Simulation summary

Ta3W2Pt5 in P4/mmm, -1.5% isotropic strain within the (001) plane by TPSS => D(E) averaged from about 0.2 eV below to about 0.2 eV above E_F 0.685 states/eV per atom
hexagonal La2O2S in P-3m1 by PBEsol (remark: without LO-TO splitting) => highest-frequency Γ mode without LO–TO splitting 404 cm-1